Computed values

With vdW-DF-cx, we obtain for Mn2VTiS8 (P-1, No. 2) (remark: doubtful: it includes the strain energy of another functional's geometry) a mixing energy relative to TiMnS4 and VMnS4 in the C2/m structure of 3.352 meV atom⁻¹.